DFT results

formula, case, functional, remark, stable charge across the gap of Si0.75Ge0.25 [e]
"SiO2 on strained Si0.75Ge0.25(001), lattice-matched in-plane to Si", "Si dangling bond (backed by two Si and one Ge, a centre of the Pb family) with added Cl near the interface, Si0.75Ge0.25 side of interface 1, d = 0.9 Å", HISS, one site in one model; shallow levels aren't counted; a lower structure may be missing, 0.00